formula & symmetry & case & functional & surface energy [J/m²] \\
\hline
Ti$_{3}$Se$_{4}$(0001) surface & P6$_{3}$/m, hexagonal & 3.6 Å slab & PET-OMat-S (machine-learned potential) & 0.40 \\